Calculated properties

LAK on r2SCAN geometries gives ZnO (P63mc) at a doping level of 1.2×10²¹ cm⁻³ (2.78% substitution of Zn by B) (regularly spaced neutral dopants, constrained to the pristine r2SCAN cell, no SO coupling) (remark: the same calculation in HSE06 missed its lab check) an optical effective mass along c (undoped host with as many electrons in rigid bands) of 0.458 m_e and an optical effective mass perpendicular to c (undoped host with as many electrons in rigid bands) of 0.475 m_e.
optB88-vdW//rev-vdW-DF2 gives CH3O(ads) on θ-phase CuAl2(001), Al termination (surface cell area 1.46 nm²) (remark: not checked against measurements; the surface itself rearranges; may be far too high, as forms that rebuild the surface were set aside) a mean formation energy per adsorbate (9.6 per nm², against CH4(g), H2O(g) and H2(g)) of -0.38 eV and a mean formation energy per adsorbate (10.9 per nm², against CH4(g), H2O(g) and H2(g)) of -0.25 eV.
rev-vdW-DF2//r2SCAN+rVV10 gives the reaction OctSH → C8H17S* + H* (by C-H scission; OctSH = 1-octanethiol) on clean tungsten (110) surface (1.48 nm² supercell) (remark: not checked against measurements) a reaction energy (from the separated reactants to the adsorbed products) of -2.59 eV.
CCSD(T)//ωB97X-D3(BJ) predicts that the gas-phase dissociative electron attachment e⁻ + Co(OMe)2 → Co(OMe) + OCH3⁻ (remark: not checked against measurements; a ground state's spin is unsure) has a thermochemical threshold energy at 0 K of 2.61 eV.